crystal & case & method & remark & bond dissociation energy at 0 K [eV] \\
\hline
gas-phase dissociation ZnMeBr → ZnMe + Br & - & CCSD(T)//ωB97X-D3(BJ) & not checked against measurements & 4.19 \\
the gas-phase dissociation Ru(C6H6)(chd) → Ru(chd) + C6H6 & chd: 1,3-cyclohexadiene & r²SCAN-D4//ωB97X-D3(BJ) & not checked against measurements & 3.13 \\
gas-phase dissociation Zr(NMe2)(OH)2 → Zr(OH)2 + NMe2 & - & CCSD(T)//ωB97X-D3(BJ) & not checked against measurements; a ground state's spin is unsure & 4.17 \\
gas-phase dissociation Ta(O)H(OiPr)2 → Ta(O)H(OiPr) + OiPr & - & r²SCAN-D4//ωB97X-D3(BJ) & not checked against measurements & 5.30 \\
splitting of a free AlH$_2$Cl molecule into neutral AlHCl and H fragments & - & CCSD(T)//ωB97X-D3(BJ) & not checked against measurements & 3.58 \\
gas-phase dissociation Ru(allyl)I(CO) → Ru(allyl)(CO) + I & - & r²SCAN-D4//ωB97X-D3(BJ) & not checked against measurements & 3.05 \\
splitting of a free AlOI molecule into neutral AlO and I fragments & - & ωB97M-V//ωB97X-D3(BJ) & not checked against measurements & 2.87 \\
the gas-phase dissociation ScCp2 → ScCp + Cp & - & B2GP-PLYP-D3(BJ)//ωB97X-D3(BJ) & not checked against measurements & 4.65 \\
gas-phase dissociation MeNO2 → NO2 + CH3 & parent molecule: nitromethane & CCSD(T)//ωB97X-D3(BJ) & not checked against measurements & 2.54 \\
the gas-phase dissociation ZrClBr → ZrCl + Br & - & CCSD(T)//ωB97X-D3(BJ) & not checked against measurements; a ground state's spin is unsure & 4.78 \\
the gas-phase dissociation CdCl → Cd + Cl & - & PBE0-D3(BJ)//ωB97X-D3(BJ) & not checked against measurements & 2.01 \\
the gas-phase dissociation SiMe3(OMe) → SiMe2(OMe) + CH3 & - & B2GP-PLYP-D3(BJ)//ωB97X-D3(BJ) & not checked against measurements & 3.89 \\
gas-phase dissociation 1,3-C4H6 → C2H3 + C2H3 & parent molecule: 1,3-butadiene & B2GP-PLYP-D3(BJ)//ωB97X-D3(BJ) & not checked against measurements & 4.93 \\
gas-phase dissociation HfCl3(NMe2) → HfCl3 + NMe2 & - & r²SCAN-D4//ωB97X-D3(BJ) & not checked against measurements & 4.02 \\
reaction Zr(SH)$_3$(g) → Zr(SH)$_2$(g) + SH(g) & - & CCSD(T)//ωB97X-D3(BJ) & not checked against measurements; a ground state's spin is unsure & 4.06 \\
gas-phase dissociation AlCl(SMe) → AlCl + SMe & - & CCSD(T)//ωB97X-D3(BJ) & not checked against measurements & 1.76 \\
gas-phase dissociation Si(iBu)F3 → Si(iBu)F2 + F & - & ωB97M-V//ωB97X-D3(BJ) & not checked against measurements & 7.07 \\
gas-phase dissociation SnMe2(iPr) → SnMe2 + iPr & - & r²SCAN-D4//ωB97X-D3(BJ) & not checked against measurements & 1.25 \\
gas-phase dissociation Mo(CO)2(PMe3) → Mo(CO)2 + PMe3 & - & ωB97M-V//ωB97X-D3(BJ) & not checked against measurements; a ground state's spin is unsure & 2.29 \\
reaction TiF$_4$(PH$_3$)(g) → TiF$_4$(g) + PH$_3$(g) & - & r²SCAN-D4//ωB97X-D3(BJ) & not checked against measurements & 0.21 \\
reaction Ru(CO)$_3$(OH$_2$)(g) → Ru(CO)$_3$(g) + H$_2$O(g) & - & ωB97M-V//ωB97X-D3(BJ) & not checked against measurements & 0.91 \\
gas-phase dissociation AsCl2(NHMe) → AsCl2 + NHMe & - & PBE0-D3(BJ)//ωB97X-D3(BJ) & not checked against measurements & 2.68 \\
gas-phase dissociation Ta(NMe2)4 → Ta(NMe2)3 + NMe2 & - & r²SCAN-D4//ωB97X-D3(BJ) & not checked against measurements & 3.45 \\
the gas-phase dissociation C2H5Cl → CH3CHCl + H & parent molecule: chloroethane & PBE0-D3(BJ)//ωB97X-D3(BJ) & not checked against measurements & 3.92 \\
gas-phase dissociation SiH3(Me-amd) → SiH2(Me-amd) + H & Me-amd: N,N'-dimethylacetamidinato & PBE0-D3(BJ)//ωB97X-D3(BJ) & not checked against measurements & 3.67 \\
gas-phase dissociation Zr(iPr)Cl3 → ZrCl3 + iPr & - & PBE0-D3(BJ)//ωB97X-D3(BJ) & not checked against measurements & 2.60 \\
the gas-phase dissociation BF3(SMe2) → BF2(SMe2) + F & - & PBE0-D3(BJ)//ωB97X-D3(BJ) & not checked against measurements & 6.96 \\
the gas-phase dissociation AsOI → AsI + O & - & ωB97M-V//ωB97X-D3(BJ) & not checked against measurements & 4.91 \\
gas-phase dissociation SiH3(NEt2) → SiH2(NEt2) + H & - & r²SCAN-D4//ωB97X-D3(BJ) & not checked against measurements & 3.55 \\
the gas-phase dissociation CH2BrI → CH2Br + I & - & ωB97M-V//ωB97X-D3(BJ) & not checked against measurements & 2.07 \\
the gas-phase dissociation Fe(CO)4(PH3) → Fe(CO)4 + PH3 & - & ωB97M-V//ωB97X-D3(BJ) & not checked against measurements; the double hybrid and the other functionals disagree; a ground state's spin is unsure & 1.13 \\
gas-phase dissociation Ga(CH2tBu)Cl2 → Ga(CH2tBu)Cl + Cl & - & ωB97M-V//ωB97X-D3(BJ) & not checked against measurements & 4.37 \\